DFT results

[RPBE] pseudomorphic Co/Pd(110) (remark: the same calculation in r2SCAN+rVV10 missed its lab check on wetting; the program warned about an electronic state; the slab's magnetism may be an artefact): energy per atom to add monolayer 1 from the unstrained bulk metal (negative if it wets) = 0.35 eV, change in surface energy from the first monolayer, against the bulk metal = 0.51 J/m², binding energy per atom of the first monolayer against free atoms (positive if bound) = 4.00 eV
[rev-vdW-DF2] pseudomorphic Ni/V(100) (remark: the same calculation in r2SCAN+rVV10 missed its lab check on wetting): energy per atom to add monolayer 1 from the unstrained bulk metal (negative if it wets) = -0.54 eV, energy per atom to add monolayer 2 from the unstrained bulk metal = 0.05 eV, energy per atom to add monolayer 3 from the unstrained bulk metal = 0.18 eV, change in surface energy from the first monolayer, against the bulk metal = -0.97 J/m², energy per atom to bury the first monolayer under the substrate's top layer = 0.60 eV
[PBEsol] pseudomorphic Os/Zr(0001) (remark: the same calculation in r2SCAN+rVV10 missed its lab check on wetting): energy per atom to add monolayer 1 from the unstrained bulk metal (negative if it wets) = 0.95 eV, energy per atom to add monolayer 2 from the unstrained bulk metal = 1.91 eV, energy per atom to add monolayer 3 from the unstrained bulk metal = 1.05 eV, change in surface energy from the first monolayer, against the bulk metal = 1.74 J/m², binding energy per atom of the first monolayer against free atoms (positive if bound) = 8.51 eV, energy per atom to bury the first monolayer under the substrate's top layer = -0.70 eV
[r²SCAN+rVV10] pseudomorphic Pb/Zr(0001) (remark: this method missed its lab check on wetting; the slab's magnetism may be an artefact): energy per atom to add monolayer 1 from the unstrained bulk metal (negative if it wets) = -0.87 eV, energy per atom to add monolayer 2 from the unstrained bulk metal = 0.13 eV, energy per atom to add monolayer 3 from the unstrained bulk metal = 0.06 eV, change in surface energy from the first monolayer, against the bulk metal = -1.53 J/m², binding energy per atom of the first monolayer against free atoms (positive if bound) = 3.97 eV, energy per atom to bury the first monolayer under the substrate's top layer = 0.60 eV
[rev-vdW-DF2] pseudomorphic Co/Ti(0001) (remark: the same calculation in r2SCAN+rVV10 missed its lab check on wetting; the slab's magnetism may be an artefact): energy per atom to add monolayer 1 from the unstrained bulk metal (negative if it wets) = 0.04 eV, energy per atom to add monolayer 2 from the unstrained bulk metal = 0.73 eV, energy per atom to add monolayer 3 from the unstrained bulk metal = 0.42 eV, change in surface energy from the first monolayer, against the bulk metal = 0.10 J/m², binding energy per atom of the first monolayer against free atoms (positive if bound) = 5.13 eV, energy per atom to bury the first monolayer under the substrate's top layer = -0.25 eV
[PBEsol] pseudomorphic Ta on bare WC(0001), ending in W (remark: the same calculation in r2SCAN+rVV10 missed its lab check on wetting): energy per atom to add monolayer 1 from the unstrained bulk metal (negative if it wets) = -0.06 eV, energy per atom to add monolayer 2 from the unstrained bulk metal = 0.05 eV, energy per atom to add monolayer 3 from the unstrained bulk metal = 0.11 eV, change in surface energy from the first monolayer, against the bulk metal = -0.14 J/m², binding energy per atom of the first monolayer against free atoms (positive if bound) = 8.99 eV
[PBEsol] pseudomorphic Mg/MgO(100) with a clean substrate surface (remark: the same calculation in r2SCAN+rVV10 missed its lab check on wetting): energy per atom to add monolayer 1 from the unstrained bulk metal (negative if it wets) = 0.43 eV, energy per atom to add monolayer 2 from the unstrained bulk metal = 0.11 eV, energy per atom to add monolayer 3 from the unstrained bulk metal = 0.06 eV, change in surface energy from the first monolayer, against the bulk metal = 0.78 J/m², binding energy per atom of the first monolayer against free atoms (positive if bound) = 1.28 eV
[r²SCAN+rVV10] pseudomorphic Al/Rh(110) (remark: this method missed its lab check on wetting; the slab's magnetism may be an artefact): energy per atom to add monolayer 1 from the unstrained bulk metal (negative if it wets) = -2.17 eV, energy per atom to add monolayer 2 from the unstrained bulk metal = -0.16 eV, energy per atom to add monolayer 3 from the unstrained bulk metal = -0.24 eV, change in surface energy from the first monolayer, against the bulk metal = -3.43 J/m², binding energy per atom of the first monolayer against free atoms (positive if bound) = 5.91 eV, energy per atom to bury the first monolayer under the substrate's top layer = 0.22 eV
[RPBE] pseudomorphic Os/Au(100) (remark: the same calculation in r2SCAN+rVV10 missed its lab check on wetting): energy per atom to add monolayer 1 from the unstrained bulk metal (negative if it wets) = 2.95 eV, energy per atom to add monolayer 2 from the unstrained bulk metal = -0.73 eV, energy per atom to add monolayer 3 from the unstrained bulk metal = 1.15 eV, change in surface energy from the first monolayer, against the bulk metal = 5.36 J/m², binding energy per atom of the first monolayer against free atoms (positive if bound) = 4.65 eV, energy per atom to bury the first monolayer under the substrate's top layer = -0.98 eV
[rev-vdW-DF2] pseudomorphic Rh/Fe(110) (remark: the same calculation in r2SCAN+rVV10 missed its lab check on wetting; a layer relaxed to another structure in this method): energy per atom to add monolayer 1 from the unstrained bulk metal (negative if it wets) = 0.17 eV, energy per atom to add monolayer 2 from the unstrained bulk metal = 0.65 eV, energy per atom to add monolayer 3 from the unstrained bulk metal = 0.56 eV, change in surface energy from the first monolayer, against the bulk metal = 0.49 J/m², binding energy per atom of the first monolayer against free atoms (positive if bound) = 5.94 eV, energy per atom to bury the first monolayer under the substrate's top layer = 0.36 eV
[r²SCAN+rVV10] pseudomorphic Rh/W(110) (remark: this method missed its lab check on wetting): energy per atom to add monolayer 1 from the unstrained bulk metal (negative if it wets) = -0.83 eV, energy per atom to add monolayer 2 from the unstrained bulk metal = 0.46 eV, energy per atom to add monolayer 3 from the unstrained bulk metal = 0.23 eV, change in surface energy from the first monolayer, against the bulk metal = -1.87 J/m², binding energy per atom of the first monolayer against free atoms (positive if bound) = 6.61 eV, energy per atom to bury the first monolayer under the substrate's top layer = 0.99 eV
[RPBE] pseudomorphic Ir on Mg(0001) (remark: the same calculation in r2SCAN+rVV10 missed its lab check on wetting): energy per atom to add monolayer 1 from the unstrained bulk metal (negative if it wets) = 1.24 eV, energy per atom to add monolayer 2 from the unstrained bulk metal = 1.06 eV, energy per atom to add monolayer 3 from the unstrained bulk metal = 0.56 eV, change in surface energy from the first monolayer, against the bulk metal = 2.20 J/m², binding energy per atom of the first monolayer against free atoms (positive if bound) = 5.29 eV, energy per atom to bury the first monolayer under the substrate's top layer = -1.25 eV
[RPBE] pseudomorphic Ni on bare cubic TaN(100) (remark: the same calculation in r2SCAN+rVV10 missed its lab check on wetting; depends on the slab's thickness, as the crystal is unstable; includes a change of the substrate itself; a soft, vacancy-free slab, unlike the real crystal; the slab's layers can slide, which moves energies by 0.2 eV): energy per atom to add monolayer 1 from the unstrained bulk metal (negative if it wets) = 0.55 eV, energy per atom to add monolayer 2 from the unstrained bulk metal = -0.12 eV, change in surface energy from the first monolayer, against the bulk metal = 0.92 J/m², binding energy per atom of the first monolayer against free atoms (positive if bound) = 3.58 eV
[rev-vdW-DF2] pseudomorphic Zn/Pd(100) (remark: the same calculation in r2SCAN+rVV10 missed its lab check on wetting): energy per atom to add monolayer 1 from the unstrained bulk metal (negative if it wets) = -1.06 eV, energy per atom to add monolayer 2 from the unstrained bulk metal = 0.03 eV, energy per atom to add monolayer 3 from the unstrained bulk metal = 0.06 eV, change in surface energy from the first monolayer, against the bulk metal = -2.21 J/m², binding energy per atom of the first monolayer against free atoms (positive if bound) = 2.16 eV, energy per atom to bury the first monolayer under the substrate's top layer = -0.27 eV
[RPBE] pseudomorphic Os on Ag(100) (remark: the same calculation in r2SCAN+rVV10 missed its lab check on wetting): energy per atom to add monolayer 1 from the unstrained bulk metal (negative if it wets) = 3.16 eV, energy per atom to add monolayer 2 from the unstrained bulk metal = -0.76 eV, energy per atom to add monolayer 3 from the unstrained bulk metal = 1.20 eV, change in surface energy from the first monolayer, against the bulk metal = 5.72 J/m², binding energy per atom of the first monolayer against free atoms (positive if bound) = 4.43 eV, energy per atom to bury the first monolayer under the substrate's top layer = -0.80 eV
[PBEsol] pseudomorphic Ir/Ti(0001) (remark: the same calculation in r2SCAN+rVV10 missed its lab check on wetting; the slab's magnetism may be an artefact): energy per atom to add monolayer 1 from the unstrained bulk metal (negative if it wets) = -0.83 eV, energy per atom to add monolayer 2 from the unstrained bulk metal = 1.00 eV, energy per atom to add monolayer 3 from the unstrained bulk metal = 0.29 eV, change in surface energy from the first monolayer, against the bulk metal = -1.83 J/m², binding energy per atom of the first monolayer against free atoms (positive if bound) = 9.21 eV, energy per atom to bury the first monolayer under the substrate's top layer = -0.01 eV